When rhombohedral Cl6 Fe1 Tl1 in R-3, rhombohedral (++− spin pattern) is calculated with BLYP, the maximum site-projected spin moment is 3.719 Bohr magnetons and the ΔE vs. the FM-start solution is -18.63 meV per Fe atom. When cubic Hg3 Mn1 Se4 in P-43m, cubic (ferromagnetic (111) planes stacked antiferromagnetically) is calculated with WC (remark: doubtful: it includes the strain energy of another functional's geometry), the energy relative to the FM-initialized state is -11.18 meV per Mn atom. We ran AM05 on CuMoO4-III (+2% biaxial strain parallel to (001)) and found that its density of states N(E) averaged over approximately E_F ± 0.4 eV is 0.413 states/eV per atom and its maximum site-projected spin moment is 0.002 Bohr magnetons. When monoclinic Ge3 Sn4 in C2/m, monoclinic is calculated with DFT (PBEsol), the total-energy difference E − E_P-3m1 is 11.02 meV/atom. When Mn2IrO4 in P2/m is calculated with hybrid DFT (HSE06) (remark: doubtful: it includes the strain energy of another functional's geometry), the energy per atom referenced to the Cmmm atomic arrangement is 40.84 meV/atom. We ran r2SCAN+D4 on rhombohedral Al2 Au2 C3 in R3m, rhombohedral and found that its density of states N(E) averaged over approximately E_F ± 0.2 eV is 0.393 states/eV per atom. We ran DFT (r2SCAN) on Ca2Ru2N3 in C2/m and found that its density of states N(E) averaged over approximately E_F ± 0.2 eV is 0.635 states/eV per atom. We ran DFT (r2SCAN) on K2Li2HfSe4 in C2/m (remark: doubtful) and found that its m_h* (harmonic average over directions) is 0.598 m_0. When tetragonal N4 U1 W1 in P4/mmm, tetragonal (+0.5% biaxial strain parallel to (001)) is calculated with hybrid DFT (HSE06), the cell volume per atom is 10.8 Å³/atom. When LiGaMn2O6 in R3 (no spin) is calculated with SCAN, the computed bandgap energy is 0.00 eV. When rhombohedral Au4 Ca1 P2 in R-3m, rhombohedral is calculated with PET-MAD-S 1.6 (machine-learned potential), the arithmetic mean of the Voigt and Reuss shear moduli is 19.47 GPa, the isotropic Young's modulus in the Voigt–Reuss–Hill (VRH) scheme is 54.18 GPa, the second-order elastic constant C11 is 134.5 GPa, the second-order elastic constant C12 is 96.74 GPa, the second-order elastic constant C13 is 53.16 GPa and the second-order elastic constant C33 is 99.56 GPa. We ran DFT (PBEsol) on monoclinic Cu3 Ge1 O4 in Pc, monoclinic (lattice fixed to that of SnCu3O4) and found that its average nearest-neighbor distance is 1.848 angstrom and its average distance from the Ge site to its 4 nearest neighbors is 1.814 angstrom. When monoclinic Cs2 H2 Te1 in C2/c, monoclinic (+1% biaxial strain parallel to (010)) is calculated with hybrid DFT (HSE06) (remark: doubtful), the m_h* (harmonic average over directions) is 2.044 m_0. We ran DFT (r2SCAN) on orthorhombic ordered In0.875Al0.125P in Amm2, orthorhombic and found that its m_h* (harmonic average over directions) is 0.205 m_0. We ran G0W0+BSE on α-cristobalite GeO2 in P41212 (-2.4% uniaxial strain along [110], other dimensions held) and found that its E_b^exc of the direct-exciton ground state is 0.805 eV and its refractive index at λ = 589 nm from the Bethe–Salpeter equation is 1.739. Measurements on unstrained GeO2 (amorphous) find a refractive index of 1.607 (at 589 nm). When trigonal Mg1 S1 in P3m1, trigonal is calculated with DFT (r2SCAN), the computed bandgap energy is 4.15 eV.